{"compound": "AlMe3 adsorbed on aminated monoclinic HfO2(001), with 3.8 bridging NH2 and 3.8 bridging OH per nm²", "system": "intact molecule, surface coverage 0.95 nm^-2", "method": "HSE06-D3//r2SCAN+rVV10", "remark": "not checked against measurements; the surface is metastable, as it has a lower form", "adsorption energy referenced to ½ (AlMe3)2 [eV]": -1.21}
{"compound": "elementary step AlH2* + * → AlH* + H* on Rh(111)", "method": "rev-vdW-DF2", "r(Al···H) of the scissile bond in the transition structure [Å]": 2.41, "rigid-slab imaginary frequency at the first-order saddle point, given as a positive number [cm^-1]": 348, "net charge on the adsorbate at the saddle point (Bader partitioning) [e]": 1.14, "ZPE difference between transition state and initial state [eV]": -0.04}
{"compound": "amorphous indium gallium zinc oxide with an atomic ratio of In:Ga:Zn = 1:2:1", "system": "H atom (neighbours Ga at 1.58 Å (which has 3 O); nearest O at 2.45 and 2.64 Å) at an O vacancy holding one H (charge 0; as H on metal; the missing O was bonded to 2 Ga and 1 Zn; nearest metals Ga at 1.6 Å, Zn at 2.1 Å, Ga at 2.3 Å, Ga at 3.1 Å and Zn at 3.1 Å)", "method": "LAK on r2SCAN geometries", "remark": "not checked against measurements; a learned potential made the glass; this form is never the stable one in HSE06", "¹H isotropic hyperfine coupling constant [MHz]": 37.5, "A_min(¹H) (hyperfine principal value of smallest magnitude) [MHz]": 34.2, "principal ¹H hyperfine coupling constant of intermediate magnitude [MHz]": 35.6, "A_max(¹H) (hyperfine principal value of largest magnitude) [MHz]": 42.5}
{"compound": "amorphous In-Ga-Zn oxide (In:Ga:Zn = 4:2:3)", "system": "Zn atom (bonded to 5 O; 3.62 Å from the defect) at an O vacancy holding two H (charge 0; as two H on metals; the missing O was bonded to 2 In and 2 Ga; nearest metals Ga at 1.7 Å, Ga at 2.2 Å, In at 2.4 Å, In at 2.4 Å and Zn at 3.6 Å)", "method": "LAK on r2SCAN geometries", "remark": "such values missed their lab check; a learned potential made the glass", "⁶⁷Zn quadrupolar coupling constant C_Q [MHz]": 9.1}
{"compound": "the reaction Ru(EtCp)(dmpd)* → Ru(CH3C(CH)CHC(CH2)CH3)(EtCp)* + H* on Ru(0001) precovered with 3.8 NH per nm²", "system": "1.59 nm² cell, dmpd: 2,4-dimethylpentadienyl", "method": "r2SCAN+rVV10//rev-vdW-DF2", "remark": "the same calculation in rev-vdW-DF2 missed its lab check on clean surfaces' barriers; any barrier to entering the layer is left out", "transition-state energy relative to the gas-phase reactant [eV]": -0.65}
{"compound": "gas-phase dissociative electron attachment e⁻ + Ru(chd)(CO)3 → Ru(chd)(CO)2⁻ + CO", "system": "chd: 1,3-cyclohexadiene", "method": "r2SCAN-D4//ωB97X-D3(BJ)", "remark": "not checked against measurements", "0 K thermochemical threshold energy [eV]": 0.52}
{"compound": "ordered Hf0.5Zr0.5O2", "space_group": "No. 7", "system": "point defect Co_Hf, total spin moment of 4 μB in the +1 charge state and 5 μB in the 0 charge state, with a metastable structure in the +1 charge state", "method": "HSE06", "remark": "the same atoms are lower as another defect; may be a broken-symmetry spin state; such values missed their lab check", "effective mode energy in charge state +1, one-dimensional +1/0 configuration coordinate [meV]": 26, "ΔE_rel at q = 0, initial geometry q = +1 [eV]": 1.23, "Huang–Rhys factor in charge state 0, starting from the geometry of charge state +1": 35, "effective mode energy in charge state 0, one-dimensional +1/0 configuration coordinate [meV]": 30, "photoluminescence linewidth at 0 K for recombination of a conduction-band electron with the defect in charge state +1 [eV]": 0.54}
{"compound": "the gas-phase ion-pair formation e⁻ + HfH(NMe2) → HfH⁺ + NMe2⁻ + e⁻", "method": "r2SCAN-D4//ωB97X-D3(BJ)", "remark": "not checked against measurements; the spin-orbit correction may lower a closed shell slightly too much", "0 K thermochemical threshold energy [eV]": 10.38}
{"compound": "amorphous SiO2 with 4.1 OH per nm²", "system": "RuO4 adsorbed on a full inhibitor layer of butyl(dimethylamino)dimethylsilane (bound by SiMe2(nBu)(NMe2) + H* → SiC6H15* + C2H7N; 2.1 per nm²), less one molecule per cell,, 1.45 nm² cell", "method": "r2SCAN+rVV10", "remark": "one patch of a glass that a learned potential made; the slab has a lower form", "closest approach of the molecule's Ru to any surface O atom [Å]": 3.22, "vertical position of the precursor's Ru atom relative to the topmost non-hydrogen atom of the unperturbed layer, positive above [Å]": -3.0, "net charge of the adsorbed molecule by Bader charge analysis [e]": -0.03}
{"compound": "dissociation of an isolated SnH2Br molecule into SnH2 and Br⁻ upon capture of a free electron", "method": "B2GP-PLYP-D3(BJ)//ωB97X-D3(BJ)", "remark": "not checked against measurements", "0 K thermochemical threshold energy [eV]": -0.93}
{"compound": "Cl adatom on Mo(110) precovered with 8.0 N atoms per nm²", "system": "lateral cell area: 1.12 nm²", "method": "r2SCAN+rVV10//rev-vdW-DF2", "remark": "the same calculation in rev-vdW-DF2 missed its lab check on clean surfaces", "energy of adsorption (negative = exothermic) [eV]": -3.53, "adsorption energy relative to that on the clean surface (positive = destabilized) [eV]": 1.04}
{"compound": "gas-phase reaction GaBr3 + NH3 → GaBr2(NH2) + HBr", "method": "transition-state theory on r2SCAN-D4//ωB97M-V", "remark": "not checked against measurements; the saddle lies below the separated products; the barrier from the reactants' complex may be much higher", "log10 of the rate per molecule in s⁻¹ at a co-reactant partial pressure of 100 Pa and 200 °C": -2.1, "log10 of the rate per molecule in s⁻¹ at a co-reactant partial pressure of 100 Pa and 300 °C": -1.2, "log10 of the rate per molecule in s⁻¹ at a co-reactant partial pressure of 100 Pa and 400 °C": -0.6}
{"compound": "gas-phase ion-pair formation e⁻ + Si(OMe)(OEt) → Si(OEt)⁺ + OCH3⁻ + e⁻", "method": "ωB97M-V//ωB97X-D3(BJ)", "remark": "not checked against measurements", "0 K thermochemical threshold energy [eV]": 9.23}
{"compound": "a-InGaZnO4 at a low density of 5.24 g/cm³", "system": "In atom (with a share of the trapped electrons; neighbours O at 2.16, 2.19, 2.35 and 2.44 Å; nearest metal In at 2.97 Å; 4.5 Å from the defect) at interstitial H (charge -1; as a hydroxyl; nearest metals Zn at 2.5 Å, In at 2.7 Å, Zn at 2.7 Å, Ga at 3.0 Å and Zn at 3.2 Å)", "method": "r2SCAN", "remark": "such values missed their lab check, which had only other elements; a learned potential made the glass; metals trap two of the electrons, and in HSE06 such forms are almost never as stable as charge +1; includes a lasting rearrangement of the glass", "¹¹⁵In NMR quadrupolar coupling parameter C_Q [MHz]": -247, "EFG asymmetry parameter η": 0.69}
{"compound": "clean Ge(001)-(2×1)", "system": "reaction GeCl2(g) → GeCl2* (addition to dangling bonds; the Ge atom bridges the two sites) at the two atoms of one dimer (bare Ge and bare Ge), lateral cell area of 2.56 nm²", "method": "r2SCAN+rVV10", "length of the shorter of the two new Ge–Ge bonds in the product [Å]": 2.44, "product Ge-Ge bond distance (longer of the two bonds formed) [Å]": 2.46}
{"compound": "gas-phase dissociation IrCp(CO)(NMe3) → IrCp(NMe3) + CO", "method": "r2SCAN-D4//ωB97X-D3(BJ)", "remark": "not checked against measurements", "0 K bond dissociation energy [eV]": 3.12}